First-principles data

Ag3V(SO4)3 [P-1]
functional: r2SCAN meta-GGA
density: 4.54 g cm⁻³
cohesive energy of the solid: 4.31 eV per atom

Rh5Pd2 [R-3m], (0001) surface
functional: RPBE
DFT-RPBE adsorption energy E_ads of H: -0.22 eV

PtP4F12 [I-43m]
functional: G0W0 with spin-orbit coupling
theoretical energy band gap: 8.23 eV

ZnSiP2 [P-4m2]
functional: r2SCAN meta-GGA
shear modulus of elasticity: 59 GPa
Young's modulus: 146 GPa

Li4FeNb3O12 [R3]
functional: r2SCAN meta-GGA
remark: the magnetic order is undecided
maximum local magnetic moment: 2.19 μB
μ_0M: 0.17 T
ferromagnetic stabilization energy relative to the lowest competing magnetic order: 0.0 meV per magnetic atom

Ga13Al14Ge2As27 [R3], (02-21) slab
functional: r2SCAN meta-GGA
remark: may be polar
surface energy σ: 1.05 J/m^2

Zn2Al2Te5 [C2]
functional: r2SCAN+rVV10
formation energy from the elements: -0.53 eV per atom

SrSnGe [P3m1]
functional: r2SCAN+rVV10
bulk modulus B: 46 GPa